| Crystal | Symmetry | Functional | Cell volume per atom [Å³/atom] |
|---|---|---|---|
| NaMgHf2AuB5 | P-3m1, no. 164 | DFT-r2SCAN | 13 |